Simulation summary

r2SCAN meta-GGA run on Si dangling bond (backed by three O) with Al in place of the Si near the interface of SiO2 on Si0.75Ge0.25(001) strained to Si, at a depth of 3.6 Å in amorphous SiO2 from interface 2 (remark: one site in one model; shallow levels aren't counted) finished: lowest-energy charge state over the entire Si0.75Ge0.25 bandgap = 0.00 e
transition-state theory with Eckart tunneling on ωB97M-V//ωB97X-D3(BJ) run on the gas-phase protolysis Rh(C2H4)2Cp + HBr → Rh(C2H4)2Br + CpH (remark: this method missed its lab check on rates) finished: log10 of the bimolecular rate constant in cm³/(molecule·s) at 100 °C (high-pressure limit) = -25.7, log10 of the bimolecular rate constant in cm³/(molecule·s) at 200 °C (high-pressure limit) = -23.2, log10 of the bimolecular rate constant in cm³/(molecule·s) at 300 °C (high-pressure limit) = -21.5, log10 of the bimolecular rate constant in cm³/(molecule·s) at 400 °C (high-pressure limit) = -20.4
rev-vdW-DF2//r2SCAN+rVV10 run on restructured a-Al2O3 with F after adsorption of 7.2 HF molecules per nm², removal of one surface atom as AlF3(g), lateral cell area of 1.11 nm² (remark: not checked against measurements; a rebuilt layer, which a real surface needn't reach; an upper bound; one patch of a glass that a learned potential made) finished: removal energy of the most easily removed site found, with surface species providing any ligands = 2.31 eV
PBEsol on HSE06 geometries run on Si3N4 on the polar faces of Al0.25Ga0.75N, N vacancy (charge +1; 5.3 Å into the amorphous Si3N4 from the interface at the N face (000-1) of Al0.25Ga0.75N; nearest its centre are Si at 1.4 Å, Si at 1.8 Å and N at 2.2 Å) in a stack (remark: atoms' shifts narrowly missed their lab check; one small model of the interface; includes a wider rearrangement of the stack) finished: defect-induced initial-state ΔEB(Si 2p) for one atom at a distance of 1.4 Å from the defect center = 0.06 eV, defect-induced initial-state ΔEB(Si 2p) for one atom at a distance of 1.8 Å from the defect center = -0.48 eV, defect-induced initial-state ΔEB(N 1s) for one atom at a distance of 2.2 Å from the defect center = 0.23 eV, defect-induced initial-state N 1s binding-energy shift for one atom 2.7 Å from the defect center (lower-valued of 2 site types at that distance) = -0.27 eV, initial-state contribution to the defect-induced N 1s binding-energy shift ΔEB of an individual atom 2.7 Å from the defect center (algebraically higher of 2 distinct shifts at that distance) = 0.24 eV, defect-induced initial-state ΔEB(Si 2p) for one atom at a distance of 2.7 Å from the defect center = -0.36 eV
HSE06 hybrid DFT run on wurtzite AlN [No. 186], Ni dopant on an Al site (NiAl), charge -2, spin 1/2, about Cs symmetry, nucleus: Al with 4 N at 1.82 to 1.93 Å, 3.05 Å from the atom with the most spin (remark: the isotropic part lacks core polarization) finished: smallest-magnitude principal value of the ²⁷Al hyperfine tensor = -0.93 MHz, intermediate-magnitude principal component of A(²⁷Al) = -3.32 MHz, largest-magnitude principal component of A(²⁷Al) = -3.38 MHz
r2SCAN meta-GGA run on zinc-blende GaAs [F-43m], Be on Ga's site next to a vacancy of As, charge +2, C3v symmetry, local vibrational mode: the highest of 2, 2-fold degenerate finished: harmonic frequency = 565 cm⁻¹, harmonic wavenumber for a supercell of 64 lattice sites with single-k-point sampling = 570 cm⁻¹
ωB97M-V/SMD//B3LYP-D4 run on the first transition state in the aqueous cleavage of the Si-O bond of Si(CH2CH2CF3)(OH)2-OSiH3 (a cluster model of a low-k film or a silane's monolayer) by OH⁻, 3 further explicit waters, etchant at 1 mol/L, associative path; at this point: Si-O forms finished: Si(central)–O(leaving) Wiberg index = 0.64, intrinsic atomic orbital (IAO) charge on the Si center = 1.80 e, IAO charge q(O) of the leaving atom = -1.03 e, Si-O Wiberg bond order (forming bond) = 0.20
r2SCAN meta-GGA run on Mg:Hf0.5Zr0.5O2 in the antipolar Pbca phase, 6.25 cation% Mg, with compensating V_O on 3.12% of O sites, on a (111) polar-phase template at -2% epitaxial strain, in its own energetically favored orientation, one Hf15Zr15Mg2O62 quasirandom configuration (remark: not checked against measurements) finished: shortest pseudocubic lattice parameter = 4.988 Å, intermediate edge length of the pseudocubic cell = 5.067 Å, longest edge of the pseudocubic cell = 5.191 Å
r2SCAN on r2SCAN+rVV10 geometries run on a free-standing (110) film of 6 cation layers cut from tetragonal (P42/nmc) ZrO2, indexed on a 3.6 × 3.6 × 5.2 Å cell, with 1 × (3 O replaced by 2 N) on each face per 26 Å² cell (remark: not checked against measurements; the bare film is only metastable; it may have no barrier to the lower form; only metastable) finished: ΔE per 3 O → 2 N substitution (vs. bare film, NH3 in, H2O out, negative if favorable) = 4.894 eV
GGA-PBEsol run on Pb monomer on Ti(0001) (remark: the program warned about an electronic state) finished: shortest adatom–Ti bond length at the global-minimum site = 2.66 Å, height above the topmost atom of the clean surface at the most stable adsorption site = 2.32 Å, unsigned Hirshfeld spin moment of the adatom in its ground-state adsorption site = 0.02 μ_B
rev-vdW-DF2//PBE0-D3(BJ) run on the gas-phase reaction CH2CHNCCH2 → CH2CNH + C2H2 (remark: the same calculation in ωB97M-V missed its lab check on main-group barriers) finished: activation enthalpy at 298 K (one step) = 318.5 kJ mol⁻¹
HSE06 hybrid DFT run on HfZrO4 [No. 65], W dopant on a Zr site (WZr) (remark: a charge may not be stable; the carriers may be the host's own; a further charge may be stable) finished: lowest value of q among the stable charge states = -3 e